First-principles data

According to r2SCAN ΔSCF on r2SCAN+rVV10 geometries, a C atom (in a molecule with no bond to the surface; bonded to 3 H and C; one of 6 alike) of intact adsorbed 2,2,6,6-tetramethyl-3,5-heptanedione (enol) on (101)-oriented α-cristobalite SiO2 with a single-silanol surface concentration of 4.9 × 10¹⁴ cm⁻² (coverage = 0.61/nm2) (remark: not checked against measurements) has a core-level C 1s binding-energy shift (relative to C bonded to 3 H and C in gaseous Hthd, 1.54 Å from its heavy neighbour) of -0.15 eV, an initial-state part of the C 1s shift (relative to C bonded to 3 H and C in gaseous Hthd, 1.54 Å from its heavy neighbour) of 0.55 eV and a final-state (screening) part of the C 1s shift (relative to C bonded to 3 H and C in gaseous Hthd, 1.54 Å from its heavy neighbour) of -0.70 eV.
According to r2SCAN ΔSCF on r2SCAN+rVV10 geometries, a C atom (bonded to F and 2 C, and to Si of the surface; one of 2 alike) of intact adsorbed hexafluorobutadiene on bare Si(100), with buckled dimers (p(2×2)) (coverage 0.85 per nm²) (remark: not checked against measurements) has a core-level C 1s binding-energy shift (relative to C bonded to 2 C and F in gaseous C4F6) of -3.02 eV, an initial-state part of the C 1s shift (relative to C bonded to 2 C and F in gaseous C4F6) of -0.12 eV and a final-state (screening) part of the C 1s shift (relative to C bonded to 2 C and F in gaseous C4F6) of -2.90 eV.
At the PBEsol ΔSCF on r2SCAN+rVV10 geometries level, a C atom (bonded to 3 H and C; 5.5 Å above the adsorbate-free surface's top heavy atom; one of 3 alike) of intact adsorbed Si(OEt)4 on Ru(0001) slab with an ordered (2×2) overlayer of O adatoms in threefold hcp positions (¼ monolayer) (coverage = 0.99/nm2) (remark: not checked against measurements; the hole is probably overscreened in this small cell; a charge-transfer final state, so the main line may lie higher) shows a core-level C 1s binding-energy shift (relative to C bonded to 3 H and C in gaseous Si(OEt)4, after adding the adsorbate-free surface's work function) of 1.09 eV.
According to PBEsol ΔSCF on r2SCAN+rVV10 geometries, a C atom (bonded to H and 2 C; one of 2 alike) of intact adsorbed (benzene)(1,3-cyclohexadiene)ruthenium on Mo(110), with half a layer of O in threefold hollows (2×1) (coverage 0.89 per nm²) (remark: not checked against measurements; partly dissociated, with a bond stretched by over 18%; at best metastable, as a reacted form is lower) has a core-level C 1s binding-energy shift (relative to C bonded to H, 2 C and Ru in gaseous Ru(C6H6)(chd), 1.41, 1.42 and 2.21 Å from its heavy neighbours, after adding the adsorbate-free surface's work function) of -1.43 eV.
According to PBEsol ΔSCF on r2SCAN+rVV10 geometries, a C atom (bonded to 3 H and N; one of 2 alike) of intact adsorbed HNMe2 on bare (110) face of NiAl (coverage = 1.08/nm2) (remark: not checked against measurements; the hole is probably overscreened in this small cell) has a core-level C 1s binding-energy shift (relative to C bonded to 3 H and N in gaseous HNMe2, after adding the adsorbate-free surface's work function) of -0.60 eV.
According to HSE06 ΔSCF on r2SCAN+rVV10 geometries, a C atom (in C2H5Al; bonded to 2 H, C and Al) of the adsorbed product of the step O-H* + O-AlEt2* → (O)2AlEt* + C2H6 (earlier: AlEt3 monomer binds at O-H and loses Et as C2H6) on hydroxylated α-Al2O3(0001) slab carrying 15.3 bridging OH groups per square nanometer of surface (coverage = 0.73/nm2) (remark: not checked against measurements; the product may have lower forms) has a C 1s BE shift from C bound to 2 H, C and Al in gas-phase TEAl of -1.23 eV.
According to HSE06 ΔSCF on r2SCAN+rVV10 geometries, a C atom (bonded to 3 H and C) of intact adsorbed butanal on a-HfO2 functionalized with OH at 6.7 groups/nm² (coverage = 0.84/nm2) (remark: not checked against measurements; one small patch, and a learned potential made the glass; a bond of the surface opens) has a core-level C 1s binding-energy shift (relative to C bonded to 3 H and C in gaseous butanal) of -1.12 eV.
According to r2SCAN ΔSCF, a defect pair of C incorporated on the N sublattice and C incorporated on the N sublattice in beta-N4Si3 (space group P63/m) (charge 0, on the N site with 3 Si at 1.73 Å, atom: C with 1 C at 1.70 Å and 3 Si at 1.88 Å, part of the defect) (remark: such values missed their lab check) has a C 1s core-level binding energy shift relative to substitutional C on the Si site in charge state 0 of -5.97 eV, a C 1s initial-state CLS vs. C_Si (q = 0) of -5.63 eV and a final-state relaxation contribution to the C 1s BE shift (reference: C on the Si sublattice at charge 0) of -0.34 eV.
At the RPBE ΔSCF on r2SCAN+rVV10 geometries level, a C atom (bonded to 3 H and N; C-N 1.45 Å; one of 4 alike) of intact adsorbed HfCp(NMe2)3 on 0.25 ML O(fcc)/Ir(111)-(2×2) (coverage = 0.98/nm2) (remark: not checked against measurements; the hole is probably overscreened in this small cell; a charge-transfer final state, so the main line may lie higher) shows a C 1s CLS (ref.: C bonded to 3 H and N in HfCp(NMe2)3 gas, WF of adsorbate-free surface added) of 0.36 eV.
At the HSE06 ΔSCF on r2SCAN+rVV10 geometries level, a C atom (bonded to O and 2 C, and to Ge of the surface) of intact adsorbed acetylacetone (enol) on Ge(100)-p(2×2) (clean, buckled dimers) (coverage = 0.78/nm2) (remark: not checked against measurements) shows a shift in carbon 1s binding energy from that of carbon bonded to O and 2 C in gaseous acetylacetone at heavy-atom distances of 1.31, 1.38 and 1.49 Å of -2.71 eV.
According to RPBE ΔSCF on r2SCAN+rVV10 geometries, a C atom (bonded to 3 H and N; one of 2 alike) of intact adsorbed SiMe3(NMe2) on bare Rh(111) (coverage 1.01 per nm²) (remark: not checked against measurements) has a C 1s core-level shift vs. C bound to 3 H and N in gas-phase DMATMS after adding the work function of the adsorbate-free surface of -0.77 eV.